Calculated properties

| crystal | symmetry | system | functional | result |
|---|---|---|---|---|
| Mo₂S₂SeTe | Cm, No. 8 | (100) biaxial strain, ε = -2% | r2SCAN+D3(BJ) | maximum first-shell bond length around sulfur 2.404 Å; strain component in the direction normal to (100) 1.206 % |
| ZnGa₂SeSTe₂ | P1, No. 1 | (100) biaxial strain, ε = -3% | r2SCAN | maximum first-shell bond length around sulfur 2.353 Å; strain component in the direction normal to (100) 2.448 % |
| Hg3ZnS2Te2 | Pmm2 | +2.4% biaxial strain in the (001) plane | r2SCAN | maximum first-shell bond length around sulfur 2.615 Å; strain component in the direction normal to (001) -3.484 % |
| CdMgS2 | Pmn21 | -2.4% uniaxial strain along [001] | r2SCAN | maximum first-shell bond length around sulfur 2.545 Å; mean lateral strain ε_lat 1.010 % |
| Mg₂Zn₂S₃Te | Amm2, No. 38 | external pressure of 4 GPa | HSE06 | maximum first-shell bond length around sulfur 2.461 Å; volume change -6.003 % |
| Cs₂SrMg₂S₄ | C2/m, No. 12 | (001) biaxial strain, ε = -0.8% | HSE06 | maximum first-shell bond length around sulfur 2.506 Å; strain component in the direction normal to (001) 0.427 % |
| InS | Pnnm | -1.5% biaxial strain in the (010) plane | r2SCAN | maximum first-shell bond length around sulfur 2.553 Å; strain component in the direction normal to (010) 0.542 % |
| Bi2Sb2SSeTe4 | Cm | +1% uniaxial strain along [001] | r2SCAN+D3(BJ) | maximum first-shell bond length around sulfur 2.823 Å; mean lateral strain ε_lat -0.329 % |
| MgGaAlSeS₂Te | P1, No. 1 | (001) biaxial strain, ε = +0.8% | r2SCAN | maximum first-shell bond length around sulfur 2.496 Å; strain component in the direction normal to (001) -1.019 % |
| HfZrS₂Se₂ | Cm, No. 8 | +2% strain applied along the [010] axis | HSE06+D3 | maximum first-shell bond length around sulfur 2.565 Å; mean lateral strain ε_lat -0.340 % |